Simulation summary

Formula; Symmetry; Case; Functional; SOC-included HSE06 gap of the input bands [eV]
hexagonal LiSrP; #194; temperature: 600, bands: hse06, carriers: electrons, doping: 19; r2SCAN's bands fitted to HSE06's (with spin-orbit coupling); 2.05
rhombohedral Li4MgSeS2; #160; temperature: 300, bands: hse06, carriers: holes, doping: 19; r2SCAN's bands fitted to HSE06's (with spin-orbit coupling); 4.05